Calculated properties

[r²SCAN] hexagonal Ge3Sn [P63mc, hexagonal]: volume = 25.8 Å³/atom